First-principles data

At the r2SCAN level, orthorhombic Y$_{6}$Rh$_{2}$Sn (Immm, no. 71) shows a CIELAB lightness of 77, an a* coordinate in CIELAB color space of -2, a CIE b* of 3 and a C* (CIELAB color) of 4.

At the r2SCAN level, Co2Si (Pnma) shows a CIELAB lightness of 79, an a* coordinate in CIELAB color space of 0.00, a CIE b* of 5 and a C* (CIELAB color) of 5.

At the r2SCAN level, trigonal Hf$_{10}$Ga$_{6}$C (P$\bar{3}$1m, no. 162) shows a CIELAB lightness of 75, an a* coordinate in CIELAB color space of -1, a CIE b* of 6 and a C* (CIELAB color) of 6.

At the r2SCAN level, rhombohedral Sc$_{2}$Pd$_{4}$ZnSn (R$\bar{3}$m, no. 166) shows a CIELAB lightness of 67, an a* coordinate in CIELAB color space of 16, a CIE b* of 2 and a C* (CIELAB color) of 16.

At the r2SCAN level, tetragonal WNi$_{6}$Rh (I4/mmm, no. 139) shows a CIELAB lightness of 84, an a* coordinate in CIELAB color space of 1, a CIE b* of 1 and a C* (CIELAB color) of 1.

At the r2SCAN level, orthorhombic ScZr$_{4}$ (Imma, no. 74) shows a CIELAB lightness of 79, an a* coordinate in CIELAB color space of 0.00, a CIE b* of -1 and a C* (CIELAB color) of 1.

According to r2SCAN, PtAg2Au6 (C2/m) has a CIELAB lightness of 83, an a* coordinate in CIELAB color space of 2, a CIE b* of 9 and a C* (CIELAB color) of 10.

At the r2SCAN level, tetragonal CaNi$_{2}$GeP (I4mm, no. 107) shows a CIELAB lightness of 67, an a* coordinate in CIELAB color space of 2, a CIE b* of -5 and a C* (CIELAB color) of 5.

According to r2SCAN, tetragonal BaMgIrZn$_{2}$ (P4/mmm, no. 123) has a CIELAB lightness of 64, an a* coordinate in CIELAB color space of -3, a CIE b* of -4 and a C* (CIELAB color) of 5.

At the r2SCAN level, AgZnIn (P3m1) shows a CIELAB lightness of 93, an a* coordinate in CIELAB color space of 1, a CIE b* of -1 and a C* (CIELAB color) of 2.

According to r2SCAN, tetragonal Y$_{2}$AuIn$_{8}$ (P4/mmm, no. 123) has a CIELAB lightness of 86, an a* coordinate in CIELAB color space of 0.00, a CIE b* of 1 and a C* (CIELAB color) of 1.

At the r2SCAN level, Rb2K6Au2O (P-31m) shows a CIELAB lightness of 55, an a* coordinate in CIELAB color space of 7, a CIE b* of 47 and a C* (CIELAB color) of 47.

At the r2SCAN level, orthorhombic SrLa$_{3}$Ir (Imma, no. 74) shows a CIELAB lightness of 78, an a* coordinate in CIELAB color space of -3, a CIE b* of 6 and a C* (CIELAB color) of 7.

At the r2SCAN level, Ni7SnSb2 (I4/mmm) shows a CIELAB lightness of 81, an a* coordinate in CIELAB color space of 4, a CIE b* of 11 and a C* (CIELAB color) of 11.

According to r2SCAN, NpB2 (P6/mmm) has a CIELAB lightness of 80, an a* coordinate in CIELAB color space of 1, a CIE b* of 1 and a C* (CIELAB color) of 2.

According to r2SCAN, trigonal MgIr$_{2}$Zn$_{3}$Si$_{2}$ (P3m1, no. 156) has a CIELAB lightness of 72, an a* coordinate in CIELAB color space of 0.00, a CIE b* of 2 and a C* (CIELAB color) of 2.